crystal	space group	system	method	remark	surface formation energy [J m-2]
Pb$_{4}$SnS$_{3}$Se$_{2}$	Imm2	(010) surface plane, 11.9 Å thick layer	HSE	-	0.1
tungsten dioxide	Fm-3m	(110) surface plane, 5.2 Å thick layer	r²SCAN+rVV10	doubtful: it includes the strain energy of another functional's geometry	1.9
AgCu	R-3m	(11-20) surface plane, 5.5 Å thick layer	rMS-RPBEl	doubtful: it includes the strain energy of another functional's geometry	1.1
SrCa$_{2}$Au	P4mm	(110) surface plane, 8.0 Å thick layer	HSE	doubtful: it includes the strain energy of another functional's geometry	0.5